Computed values

1. C2CuN2Se2 (C2/m), under 0.5 GPa: rVV10 V/N 17.8 A^3/atom
2. W2V2STe7 (P3m1), -2% isotropic strain within the (0001) plane: rev-vdW-DF2 V/N 23.5 A^3/atom